First-principles data

Q: What does DFT-r2SCAN give for YAuGa4 in Cmcm?
A: The V_zz(Au) is 4.06 ×10²¹ V/m², the η of the EFG at Au is 0.57, the Au quadrupolar coupling constant C_Q (absolute value) is 53.7 MHz and the highest zero-field quadrupole resonance frequency of the Au nuclei is 28.3 MHz.

Q: What does DFT-r2SCAN give for BaIrO2 in Cmcm?
A: The V_zz(Ir) is 10.4 ×10²¹ V/m² and the η of the EFG at Ir is 0.72.